Simulation summary

Q: What does BEEF-vdW give for the Sr_Ba defect in orthorhombic Ba₂Ag₃GaAl₄ (No. 21) (1 in 6)?
A: The electronic DOS in a window of about ±0.4 eV centered on the Fermi energy is 0.548 states/eV per atom.